{"formula": "C8H8CuF6N4Sb", "sg": "No. 2", "xc": "r²SCAN+rVV10", "electron mass (at 28° from a) [m_e]": 20}
{"formula": "Ruddlesden–Popper K2SrTa2O7", "xc": "r2SCAN", "bulk over shear modulus": 1.81, "longitudinal sound speed [km/s]": 5.58, "transverse sound speed [km/s]": 3.15, "mean sound speed [km/s]": 3.50, "Debye temperature [K]": 429, "minimum lattice thermal conductivity [W/(m K)]": 1.1}
{"formula": "ZrIr4Zn2Ga", "sg": "No. 123", "xc": "r2SCAN", "reflectance (450 nm) [%]": 53, "reflectance (550 nm) [%]": 49, "reflectance (633 nm) [%]": 45, "reflectance (650 nm) [%]": 45}
{"formula": "Ti4CrIr3", "sg": "P4/mmm", "xc": "r2SCAN", "mean spins within spheres (Cr) [μB]": 0.99}
{"formula": "tribarium silicate", "sg": "No. 140", "xc": "r2SCAN", "electron density of states mass [m_e]": 3.1, "effective density of conduction states at 300 K [per cm³]": 1.4e+20, "distance to the next conduction band [eV]": 0.64, "hole mass [m_e]": 1.4, "hole density of states mass [m_e]": 6.6, "effective density of valence states at 300 K [per cm³]": 4.3e+20}
{"formula": "Hg2In2ClF", "sg": "Pmc21", "xc": "r²SCAN+rVV10", "electrons per atom (filled shells, Cl 3p)": 5.3, "band centre from the Fermi level (filled shells, Cl 3p) [eV]": -4.53, "electrons per atom (filled shells, F 2p)": 5.6, "band centre from the Fermi level (filled shells, F 2p) [eV]": -5.76}
{"formula": "Nb5Zn", "sg": "No. 123", "xc": "r2SCAN", "nearest neighbours (Nb–Zn) [Å]": 2.78, "nearest neighbours (Nb–Nb) [Å]": 2.83}
{"formula": "Zr2TiNi4Sb4", "sg": "No. 121", "xc": "r2SCAN", "bulk modulus [GPa]": 119}
{"formula": "RhIr2", "sg": "No. 71", "xc": "r2SCAN", "states at Fermi level with spin-orbit coupling [per eV per atom]": 0.93, "cohesive energy with spin-orbit coupling [eV/atom]": 6.05}
{"formula": "La4OS4Cl2", "sg": "No. 36", "xc": "r2SCAN", "mean Bader charge (La) [e]": 2.01, "mean Bader charge (O) [e]": -1.36, "mean Bader charge (S) [e]": -1.28, "mean Bader charge (Cl) [e]": -0.78}
{"formula": "TaTeO5", "sg": "P1", "xc": "r²SCAN shifted to the HSE06 gap", "refractive index at 589 nm (at 37° from a)": 2.16, "refractive index at 589 nm (at 21° from c)": 2.27, "refractive index at 589 nm (at 33° from b)": 2.39}
{"formula": "Nb2CrPd9", "sg": "P4/mmm", "xc": "r2SCAN", "formation energy [eV per atom]": -0.34}
{"formula": "cuprous oxide", "sg": "No. 63", "xc": "r2SCAN", "electrons per atom (filled shells, Cu 3d)": 9.6, "band centre from the valence band top (filled shells, Cu 3d) [eV]": -2.31, "electrons per atom (filled shells, O 2p)": 5.2, "band centre from the valence band top (filled shells, O 2p) [eV]": -5.90}
{"formula": "TiNi2Pt", "sg": "Cmcm", "xc": "r2SCAN", "electrons per atom (filled shells, Ti 3d)": 2.9, "band centre from the Fermi level (filled shells, Ti 3d) [eV]": -2.84, "electrons per atom (filled shells, Ni 3d)": 8.8, "band centre from the Fermi level (filled shells, Ni 3d) [eV]": -2.03, "electrons per atom (filled shells, Pt 5d)": 9.0, "band centre from the Fermi level (filled shells, Pt 5d) [eV]": -4.31}
{"formula": "LiAgF2", "sg": "C2/m", "xc": "r2SCAN", "electrons per atom (filled shells, Ag 4d)": 9.8, "band centre from the valence band top (filled shells, Ag 4d) [eV]": -2.35, "electrons per atom (filled shells, F 2p)": 5.7, "band centre from the valence band top (filled shells, F 2p) [eV]": -3.30}
{"formula": "Zr2Co", "sg": "No. 12", "xc": "r2SCAN", "reflectance (450 nm) [%]": 55, "reflectance (550 nm) [%]": 58, "reflectance (633 nm) [%]": 59, "reflectance (650 nm) [%]": 59}